Simulation summary

According to r²SCAN, Ni3Cu6Ag2Au2Al6 (space group Cmmm) has a magnetic moment per atom of 0.00 μ_B/atom. At the r²SCAN level, Gd3Be2AlO8 (space group P21/c) shows an atomic volume of 10.6 A^3/atom. At the r²SCAN level, the (112) face of Ir5Ge2B (space group I4/mcm) (remark: perhaps lowered by a distortion) shows a specific surface energy of 0.61 J/m². At the HSE06 level, double perovskite La2MgGeO6 shows a calculated bandgap energy of 6.12 eV.